Computed values

formula & space group & case & functional & remark & result \\
\hline
sapphire (Al2O3) & - & (V_O–V_O) defect complex, net spin 0 μB at charge 0 and 1 μB at charge -1 & DD-r2SCAN & such values missed their lab check & free-to-bound emission linewidth at 0 K (electron capture in charge state 0) 0.59 eV; PL FWHM (0 K, hole capture, initial charge -1) 0.65 eV \\
ordered Hf0.5Zr0.5O2 & P2_1, no. 4 & Ba_Hf defect, an ordered alloy & r2SCAN with HSE06 band edges + a polaron self-interaction correction & a charge may not be stable; such peaks were too low in GaN & vertical emission energy for radiative electron capture by the -1 state 2.88 eV \\
fluorinated wurtzite ZnO(10-10), with 11.9 F per nm² & - & ligand transfer F* + SiCl2(CH3)2 → Cl* + SiFCl(CH3)2, which hands Cl to a top Zn atom (originally bonded to 4 F and 1 O), 1.34 nm² cell & rev-vdW-DF2//r2SCAN+rVV10 & not checked against measurements; the surface is metastable, as it has a lower form & energy of the most strongly bound state found relative to the separated reactants -1.44 eV; E(separated products) − E(most strongly bound state found) 0.49 eV \\
Si & - & (B_Si–Te_Si) defect complex, charge 0, spin 1/2, about Cs symmetry, nucleus: Si with 3 Si at 2.34 Å and 1 Te at 2.64 Å, 4.21 Å from the atom with the most spin & HSE06 & the cell is far too small for this state; sensitive to the k-mesh; the isotropic part lacks core polarization & isotropic hyperfine constant a(²⁹Si) -5.50 MHz; anisotropic part b of the silicon-29 hyperfine interaction (where A∥ = a + 2b) -6.92 MHz \\
N-decorated regular Si-Si bond near the Si4O5N2/Si(001) interface & - & 1.0 Å into the Si from interface 1 & HSE06 & one site in one model & net magnetic moment (spin only) in charge state -1 0.00 μB; closest-neighbor bond length of the N atom, to Si, charge state -1 1.626 angstrom; Q(N) from IAO analysis, charge state -1 -1.15 e \\
substitutional Hf on the Si site 4.6 Å below the Si/Ti-terminated C54-TiSi2(131) surface & - & axes a < b < c & rev-vdW-DF2 & this method missed its lab check on pure metals & formation energy of substitutional Hf on the Si site (referenced to the elemental solids) 1.19 eV \\
SiH3SiH2 adsorbed on Si-terminated Mo3Si(110) precovered with 14.8 Si per nm² & - & 1.35 nm² cell & rev-vdW-DF2 & the layer has a lower arrangement that the search missed & net charge of the adsorbed species by Bader analysis 0.07 e; ΔWF on adsorption -0.06 eV; maximum harmonic vibrational wavenumber of the adsorbate 2146 1/cm \\
GaN & - & (Ca_Ga–In_Ga) defect complex, charge 0, spin 1/2, about C1 symmetry, nucleus: Ga with 4 N at 1.92 to 1.98 Å, 1.98 Å from the atom with the most spin & r2SCAN on HSE06 geometries & the isotropic part lacks core polarization; in a test radical the isotropic part was over 25% off the all-electron value & gallium-69 contact hyperfine constant -82.2 MHz; dipolar hyperfine coupling T(⁶⁹Ga) (A∥ = A_iso + 2T) -2.20 MHz \\
4H-SiC & P6_3mc, no. 186 & (Be_Si–Ge_Si) defect complex, 4H polytype, charge -2, on the Si site with 4 C at 1.89 to 1.90 Å, atom: C with 2 Si at 1.83 Å, 1 Be at 1.87 Å and 1 Ge at 1.91 Å, 1.9 Å from the defect & r2SCAN ΔSCF & such values missed their lab check & C 1s core-level shift relative to the same site in the perfect crystal -1.68 eV; C 1s binding energy minus its site-averaged value in the defect-free lattice -1.65 eV; C 1s BE shift due to initial-state effects, relative to the same lattice site in the pristine bulk -1.58 eV; core-hole screening component of the carbon 1s XPS chemical shift vs. the same crystallographic site in the defect-free crystal -0.10 eV \\
monoclinic HfO2 & P2_1/c, no. 14 & (Lu_Hf–S_O) defect complex, charge 0, spin 1/2, on the O site with 3 Hf at a mean 2.08 Å, about C1 symmetry, nucleus: Hf with 6 O at 2.07 to 2.19 Å and 1 S at 2.46 Å, 2.46 Å from the atom with the most spin & DD-PBE0 on HSE06 geometries & this charge is never the stable one; the isotropic part lacks core polarization & isotropic hyperfine coupling constant of ¹⁷⁷Hf -13.4 MHz; ¹⁷⁷Hf dipolar HFC A_dip (A∥ = A_iso + 2A_dip) -0.70 MHz \\
dissociation of adsorbed IrH(PF3)4 to adsorbed IrH(PF3)3 and PF3 on the Ir(111) surface with CO preadsorbed at a coverage of 5.6 nm⁻² & - & 1.61 nm² cell & optB88-vdW//rev-vdW-DF2 & this method puts whole depositions too far uphill; an adsorbed state may be short-lived & reaction energy at infinite separation of the adsorbed species -2.58 eV \\
Hhfac adsorbed on Rh(100) & - & Hhfac: hexafluoroacetylacetone (enol) & rev-vdW-DF2 & this method missed its lab check on binding energies & ΔG_ads (harmonic approximation, 200 °C, 10 Pa) -0.94 eV; ΔG_ads (harmonic approximation, 300 °C, 10 Pa) -0.62 eV; ΔG_ads (harmonic approximation, 400 °C, 10 Pa) -0.32 eV \\
unmodified gold (111) & - & ordered monolayer of C6H6O (R-OH → RO* + ½ H2, R = phenyl), 4.58 molecules per nm², 2 per cell & r2SCAN+rVV10 on rev-vdW-DF2 geometries & not checked against measurements; without the herringbone reconstruction & per-molecule reaction energy ΔEr (from the uncoated surface and gaseous reactant, ΔEr < 0 favorable) 0.38 eV; substrate work function before coating 5.29 eV \\
cubic CdS & F-43m, no. 216 & in shear on (111) along [11-2], other stresses relaxed & RPBE & the same calculation in r2SCAN missed its lab check; another distortion may set in much earlier & ideal shear strength τ_max (first peak of true stress vs. strain) 2.92 GPa \\
bixbyite In2O3 & Ia-3 & Mg on In's site next to Mo on In's site, charge +1, spin 1/2, on the In site with 6 O at a mean 2.18 Å and the In site with 6 O at a mean 2.19 Å, about C1 symmetry, nucleus: In with 6 O at 2.12 to 2.27 Å, 3.4 Å from the atom with the most spin & PBEsol on HSE06 geometries & - & NQCC of ¹¹⁵In 121 MHz; Voronoi atomic spin population ρ 0.013 electrons \\
V_C + H near the SiO2/4H-SiC interface (polar faces) & - & 3.8 Å into the 4H-SiC from interface 1, the Si face, (0001), of 4H-SiC against SiO2 & HSE06 & one site in one model; not checked against measurements & defect passivation energy (products minus reactants) for a molecular H2 reservoir, with EF midway between the VBM and CBM of 4H-SiC -0.46 eV \\
clean monoclinic ZrO2(-111) surface & - & O atom (bonded to C; 2.9 Å above the adsorbate-free surface's top heavy atom; one of 2 alike) of intact adsorbed W(CO)6, coverage 0.75 per nm² & r2SCAN ΔSCF on r2SCAN+rVV10 geometries & its lab check passed, but had no case like this & O 1s BE (vs. E_vac of the adsorbate-free surface, one-point calibration to experiment) 538.12 eV; binding energy offset of the oxygen 1s photoemission peak from the substrate's own peak 2.97 eV; initial-state contribution to the O 1s core-level shift relative to the substrate peak 2.20 eV; final-state component of the O 1s CLS (referenced to the substrate line) 0.77 eV \\
gaseous CuO(acac) & - & acac: acetylacetonate & ωB97X-D3(BJ) & - & dipole moment μ 5.07 D \\
amorphous In-Ga-Zn oxide (In:Ga:Zn = 3:2:1) & - & O atom (bonded to 2 In, 1 Ga and 1 Zn; 2.94 Å from the defect) at interstitial H (charge -1; as a hydroxyl; nearest metals Zn at 2.2 Å, Zn at 2.4 Å, Zn at 2.5 Å, In at 3.0 Å and In at 3.1 Å) & r2SCAN & not checked against measurements; a learned potential made the glass; the structure isn't a minimum in HSE06; it may ionize in a larger cell; metals trap two of the electrons, and in HSE06 such forms are almost never as stable as charge +1; without the cell's charged background, about 0.2 eV higher per unit of positive charge; with the core hole its sign may differ & initial-state O 1s core-level binding energy shift relative to the O average in the defect-free film 0.18 eV; initial-state chemical shift of the O 1s XPS binding energy from the same atom's defect-free value 0.16 eV \\
wurtzite AlN & P63mc & B on Al's site next to Si on Al's site, charge 0, spin 1/2, about C1 symmetry, nucleus: Al with 4 N at 1.89 to 1.92 Å, 3.11 Å from the atom with the most spin & HSE06 & the isotropic part lacks core polarization & smallest-magnitude principal value of the ²⁷Al hyperfine tensor 20.9 MHz; intermediate-magnitude principal value of the ²⁷Al hyperfine tensor 21.5 MHz; principal ²⁷Al hyperfine coupling of largest magnitude 25.8 MHz \\
amorphous Ga-Zn-O with Ga:Zn = 2:1 & - & O atom (bonded to 2 Ga and 1 Zn; 2.60 Å from the defect) at interstitial H (charge -1; as H on metal; nearest metals Ga at 1.6 Å, Zn at 2.1 Å, Zn at 2.8 Å, Ga at 2.9 Å and Zn at 3.5 Å) & r2SCAN & such values missed their lab check; a learned potential made the glass; usually not the lowest form at this charge; includes a lasting rearrangement of the glass & C_Q(¹⁷O) 4.44 MHz; EFG tensor asymmetry 0.85 \\
hydroxylated α-cristobalite SiO2(101) (single silanols, 4.9 OH/nm²) & - & band of the O-H stretch of weakly hydrogen-bonded OH bonded to Si (the higher in wavenumber of 2 such; one mode per cell) at the reacting site after the step O-Ru(C5H5)* + H2O + H2O → O-Ru(OH)* + CpH + H2O (earlier: RuCp2 binds at O-H and loses Cp as CpH), 1.6 nm² cell & r2SCAN+rVV10 & not checked against measurements; the product may have lower forms & IR band intensity per simulation cell (electric field along the surface normal) 18 km/mol \\
SnF4 (001) surface & - & ligand transfer F* + BCl3 → Cl* + BFCl2, which hands Cl to a top Sn atom (originally bonded to 6 F; already with 1 Cl in place of as many F), 1.65 nm² cell & r2SCAN+rVV10 & - & r(Cl-Sn) at the TS, bond formed 2.50 angstrom; r(B-F) at the TS, bond formed 1.44 angstrom; boron-chlorine distance in the transition-state geometry, for the bond that breaks 2.44 angstrom; lower bound on ν‡, the imaginary frequency at the saddle point 127 1/cm \\
Ru & P63/mmc & randomly placed Mg atoms on Ru sites, 3.1 per 100 lattice sites & PBEsol & - & theoretical density 12.3 g/cm3; volume change relative to the perfect crystal with the same number of lattice sites (uncertainty at least 0.5 percentage points) 0.5 % \\
CH2CHCH2 on PtSi(011) (axes b < a < c), Si termination, precovered with 15.8 Si per nm² & - & 1.58 nm² cell & rev-vdW-DF2 & this method missed its lab check on clean surfaces; the surface itself rearranges; the search may have missed a lower arrangement of the layer & E_f (vs. CH4(g), H2(g)) 1.75 eV; adsorption energy difference from the bare surface (positive if weaker) 0.04 eV \\
a shorted capacitor of polar (Pca21) Hf0.5Zr0.5O2 (111) between Ru(0001) electrodes & - & 6 cation planes thick, ordered alloy, hcp Ru strained to fit the film, abrupt single-domain model, polarization counted from cubic fluorite, with Zr in place of all the outermost cations at its top interface & PBEsol on r2SCAN+rVV10 geometries & not checked against measurements; such voltages were far off in lab checks, mostly with the wrong sign & built-in potential at zero displacement field (top minus bottom electron barrier) 0.04 V \\
unmodified platinum (111) & - & ordered monolayer of the phosphonic acid C11H25O4P (R-PO(OH)2 → RPO3H* + ½ H2, R = 11-hydroxyundecyl) & rev-vdW-DF2 & not checked against measurements; a small difference, which magnifies errors & differential reaction energy per molecule from 3.75 to 4.28 molecules/nm² (negative = favorable) -1.7 eV \\
β-phase Si3N4 (0001) surface with areal densities of 6.0 NH2/nm² and 6.0 NH/nm² & - & band of the twist of NH2 bonded to Hf and Si (one mode per cell) at the reacting site after the step N-H* + Hf(NEtMe)4 → N-Hf(NEtMe)3* + HNEtMe, 1.5 nm² cell & rev-vdW-DF2 & not checked against measurements; the product may have lower forms & IR band intensity per simulation cell (electric field along the surface normal) 1.0 km/mol \\
decomposition of SiCl4* to SiCl3* + Cl* over silicon-terminated tetragonal MoSi2(112) with preadsorbed iodine (5.6 atoms/nm²) & - & 1.24 nm² cell & RPBE//rev-vdW-DF2 & the surface itself rearranges; the barrier may be too high, as the path starts above the reactants' lowest state; the layer rearranges into a higher form than its reference, and a lower one may exist; the search may have missed a lower arrangement of the layer; the reactant is unbound in this method, so this means little & intrinsic activation energy of the surface step, from the adsorbed reactant 3.73 eV \\
Ge & - & (In_Ge–V_Ge) defect complex, in its lowest form at each charge & r2SCAN & the spin is unsure & charge-state -1 relaxation volume, Fermi level pinned to the valence band edge -15.9 Å3; trace of the relaxation volume tensor for q = -1, EF at the CBM -23.3 Å3; gradient of formation energy against tensile biaxial strain, (001) plane, charge -1, p-type limit (EF at VBM) 93 meV/%; lowest slope of formation energy vs. tensile strain among defect orientations, uniaxial stress along [110], charge -1, Fermi level at the valence band maximum -6 meV/%; maximum strain derivative of the defect formation energy over orientations, uniaxial tension along [110], charge state -1, Fermi level at the VBM 96 meV/% \\
Si3N4/GaN stack with interfaces on the polar GaN faces & - & Ga atom (bonded to 4 N at 1.84 to 2.03 Å; 1.8 Å from the defect's centre; 1.3 Å into the GaN from the interface at the N face (000-1) of GaN) at an N dangling bond (backed by three Ga) (charge -1; 0.8 Å into the GaN from the interface at the N face (000-1) of GaN) in a stack & HSE06 & one small model of the interface & ground-state intrinsic atomic orbital charge q_IAO of Ga 0.86 e \\
reaction Ru(Me-amd)2(CO)2* → Ru(Me-amd)(CO)2* + Me-amd* on Ru/Si-terminated CsCl-type RuSi(110) & - & Me-amd: N,N'-dimethylacetamidinate & optB88-vdW//rev-vdW-DF2 & this method puts whole depositions too far uphill & reaction energy at infinite separation of the adsorbed species -2.46 eV \\